Computed values

Within HSE, a silicon interstitial (Siᵢ) in monoclinic HfO₂ (P2₁/c) is found to have a distance between Si and its nearest neighbor O in the +4 charge state of 1.70 Å, a distance between Si and its nearest neighbor O in the +2 charge state of 1.67 Å and a distance between Si and its nearest neighbor O in the 0 charge state of 1.79 Å. Within HSE, a silicon interstitial (Siᵢ) in alpha-TeO₂ (P4₁2₁2) (remark: this charge state isn't settled) is found to have a distance between Si and its nearest neighbor O in the +4 charge state of 1.62 Å, a distance between Si and its nearest neighbor O in the +3 charge state of 1.62 Å, a distance between Si and its nearest neighbor O in the +2 charge state of 1.61 Å and a distance between Si and its nearest neighbor O in the +1 charge state of 1.61 Å. Si on Zr's site in Pb2ZrTiO6 (R3m) was studied in HSE (remark: this charge state isn't settled), where its distance between Si and its nearest neighbor O in the +2 charge state equals 1.63 Å, its distance of the Si atom from the lattice site, charge +2 equals 0.70 Å, its distance between Si and its nearest neighbor O in the 0 charge state equals 1.64 Å, its distance of the Si atom from the lattice site, charge 0 equals 0.57 Å, its distance between Si and its nearest neighbor O in the -2 charge state equals 1.66 Å and its distance of the Si atom from the lattice site, charge -2 equals 0.77 Å. A silicon substitutional on dysprosium in cubic Dy2O3 (Ia-3) (24d Wyckoff site with 6 oxygen neighbors, average site–O distance 2.28 Å) was studied in r²SCAN (remark: this charge state isn't settled), where its distance between Si and its nearest neighbor O in the +1 charge state equals 1.69 Å, its distance of the Si atom from the lattice site, charge +1 equals 0.36 Å, its distance between Si and its nearest neighbor O in the 0 charge state equals 1.67 Å, its distance of the Si atom from the lattice site, charge 0 equals 0.38 Å, its distance between Si and its nearest neighbor O in the -2 charge state equals 1.73 Å and its distance of the Si atom from the lattice site, charge -2 equals 1.09 Å. Within r²SCAN, interstitial Si in tetragonal BaTiO3 (P4mm) (remark: the perfect host is probably unstable at 0 K) is found to have a distance between Si and its nearest neighbor O in the +4 charge state of 1.67 Å. Within HSE, Si on O's site in cubic Y2O3 (Ia-3) (remark: this charge state isn't settled) is found to have a distance between Si and its nearest neighbor O in the +3 charge state of 1.68 Å, a distance of the Si atom from the lattice site, charge +3 of 2.43 Å, a distance between Si and its nearest neighbor O in the 0 charge state of 1.82 Å, a distance of the Si atom from the lattice site, charge 0 of 1.45 Å, a distance between Si and its nearest neighbor Y in the -2 charge state of 2.54 Å and a distance of the Si atom from the lattice site, charge -2 of 0.86 Å. Silicon replacing zirconium (Si_{Zr}) in ordered Hf₀.₅Zr₀.₅O₂ (P2₁) (ordered alloy) was studied in HSE (remark: this charge state isn't settled), where its distance between Si and its nearest neighbor O in the +2 charge state equals 1.67 Å, its distance of the Si atom from the lattice site, charge +2 equals 0.24 Å, its distance between Si and its nearest neighbor O in the 0 charge state equals 1.73 Å, its distance of the Si atom from the lattice site, charge 0 equals 0.26 Å, its distance between Si and its nearest neighbor O in the -1 charge state equals 1.68 Å and its distance of the Si atom from the lattice site, charge -1 equals 0.60 Å. Within r²SCAN, silicon replacing oxygen (Si_{O}) in A-La₂O₃ (site 2d, coordinated by 4 La and 3 O at 2.60 Å on average) is found to have a distance between Si and its nearest neighbor O in the +6 charge state of 1.62 Å, a distance of the Si atom from the lattice site, charge +6 of 0.80 Å, a distance between Si and its nearest neighbor O in the +4 charge state of 1.70 Å, a distance of the Si atom from the lattice site, charge +4 of 0.79 Å, a distance between Si and its nearest neighbor O in the 0 charge state of 1.79 Å and a distance of the Si atom from the lattice site, charge 0 of 1.22 Å. A silicon interstitial (Siᵢ) in fluorite CeO₂ was studied in r²SCAN, where its distance between Si and its nearest neighbor O in the +4 charge state equals 1.65 Å and its distance between Si and its nearest neighbor O in the +3 charge state equals 1.65 Å. Interstitial Si in alpha-Ga2O3 (R-3c) was studied in r²SCAN, where its distance between Si and its nearest neighbor O in the +4 charge state equals 1.79 Å and its distance between Si and its nearest neighbor O in the +2 charge state equals 1.65 Å. Silicon replacing gallium (Si_{Ga}) in GaInZnO₄ (R3m) was studied in DD-RSH-CAM, where its distance between Si and its nearest neighbor O in the +1 charge state equals 1.72 Å and its distance of the Si atom from the lattice site, charge +1 equals 0.02 Å. Within r²SCAN, a silicon interstitial (Siᵢ) in LiNbO3-type TaLiO₃ (remark: the guest may have taken a host atom's site) is found to have a distance between Si and its nearest neighbor O in the +4 charge state of 1.78 Å. Silicon replacing indium (Si_{In}) in cubic In₂O₃ (site 8a, first coordination shell 6 × O, average site–O distance 2.18 Å) was studied in HSE, where its distance between Si and its nearest neighbor O in the +1 charge state equals 1.86 Å and its distance of the Si atom from the lattice site, charge +1 equals 0.00 Å. Within DD-RSH-CAM, silicon replacing yttrium (Si_{Y}) in rhombohedral YOF (remark: this charge state isn't settled) is found to have a distance between Si and its nearest neighbor O in the +1 charge state of 1.63 Å, a distance of the Si atom from the lattice site, charge +1 of 0.86 Å, a distance between Si and its nearest neighbor O in the -1 charge state of 1.69 Å and a distance of the Si atom from the lattice site, charge -1 of 0.53 Å. Silicon replacing oxygen (Si_{O}) in hexagonal GeO₂ was studied in DD-RSH-CAM (remark: this charge state isn't settled), where its distance between Si and its nearest neighbor O in the +4 charge state equals 1.57 Å, its distance of the Si atom from the lattice site, charge +4 equals 1.61 Å, its distance between Si and its nearest neighbor O in the +3 charge state equals 1.58 Å, its distance of the Si atom from the lattice site, charge +3 equals 1.52 Å, its distance between Si and its nearest neighbor O in the +2 charge state equals 1.56 Å and its distance of the Si atom from the lattice site, charge +2 equals 2.33 Å. Silicon replacing titanium (Si_{Ti}) in macedonite (TiPbO₃) was studied in HSE, where its distance between Si and its nearest neighbor O in the 0 charge state equals 1.63 Å and its distance of the Si atom from the lattice site, charge 0 equals 0.05 Å. Silicon replacing aluminum (Si_{Al}) in YAG (Al₅Y₃O₁₂) (Wyckoff position 24d, coordinated by 4 O at an average distance of 1.77 Å) was studied in DD-RSH-CAM, where its distance between Si and its nearest neighbor O in the +1 charge state equals 1.63 Å, its distance of the Si atom from the lattice site, charge +1 equals 0.00 Å, its distance between Si and its nearest neighbor O in the 0 charge state equals 1.62 Å and its distance of the Si atom from the lattice site, charge 0 equals 0.02 Å. Si on Zr's site in monoclinic ZrO2 (P21/c) was studied in HSE (remark: this charge state isn't settled), where its distance between Si and its nearest neighbor O in the -1 charge state equals 1.66 Å, its distance of the Si atom from the lattice site, charge -1 equals 0.64 Å, its distance between Si and its nearest neighbor O in the -2 charge state equals 1.76 Å and its distance of the Si atom from the lattice site, charge -2 equals 0.51 Å. Silicon replacing zinc (Si_{Zn}) in B4 ZnO was studied in HSE, where its distance between Si and its nearest neighbor O in the +2 charge state equals 1.66 Å and its distance of the Si atom from the lattice site, charge +2 equals 0.01 Å. Within HSE, silicon replacing oxygen (Si_{O}) in rutile SnO₂ (P4₂/mnm) (remark: this charge state isn't settled) is found to have a distance between Si and its nearest neighbor O in the +6 charge state of 1.63 Å, a distance of the Si atom from the lattice site, charge +6 of 2.80 Å, a distance between Si and its nearest neighbor O in the +4 charge state of 1.64 Å and a distance of the Si atom from the lattice site, charge +4 of 3.00 Å. Silicon replacing titanium (Si_{Ti}) in anatase TiO₂ (I4₁/amd) was studied in HSE (remark: this charge state isn't settled), where its distance between Si and its nearest neighbor O in the +4 charge state equals 1.62 Å, its distance of the Si atom from the lattice site, charge +4 equals 0.58 Å, its distance between Si and its nearest neighbor O in the +3 charge state equals 1.64 Å, its distance of the Si atom from the lattice site, charge +3 equals 0.57 Å, its distance between Si and its nearest neighbor O in the +2 charge state equals 1.65 Å and its distance of the Si atom from the lattice site, charge +2 equals 0.45 Å.